{"formula": "Cs2LiCo3F12", "sg": "C2/m", "xc": "PBE+U", "computed band gap on the k-point mesh, which may exceed the true gap (0 if below 0.1 eV) [eV]": 1.96}
{"formula": "Gd6Cd8Zn15", "sg": "Fm-3m", "xc": "PBE+U", "computed band gap on the k-point mesh, which may exceed the true gap (0 if below 0.1 eV) [eV]": 0.00}